compound; symmetry; system; method; remark; result
zirconium sulfide ZrS2; -; 2D sheet; LDA; -; ionization energy 6.49 eV
Ge8S2Se5Te; Pm, No. 6; +2% [100] uniaxial strain, lateral dimensions fixed; r²SCAN; doubtful: the result may have an error that comes from the set-up or the analysis; mean electron mass 0.29 m_e
In2PAs; P-4m2; -; PET-OMAD-S (machine-learned potential); without LO-TO splitting; top optical phonon 297 cm-1
Sn3C2Ge; I-4m2, No. 119; -; PBE; -; bulk modulus 83 GPa
SnO; -; sheet, +4% uniaxial strain in its plane, at right angles to a shortest lattice vector; PBEsol; -; "lattice constant a 3.329 Å; mean distance to the nearest neighbour 2.127 Å; height between the outermost atoms 2.650 Å; shortest distance from Sn to its first shell of neighbours 2.127 Å; longest distance from Sn to its first shell of neighbours 2.154 Å; transverse strain in the plane -0.569 %"
TiReS2Se2; P-6m2, No. 187; biaxially strained by -2.25% in the (0001) plane; PBE+D3(BJ); doubtful; largest spin moment on one atom 0.118 μB
lead tin telluride Pb3SnTe4; P4/mmm, No. 123; biaxially strained by -1.2% in the (001) plane; PBE; -; strain normal to the (001) plane 0.078 %
tantalum molybdenum silicide Ta2MoSi6; C222, No. 21; -; PBEsol; -; energy of formation -0.56 eV/atom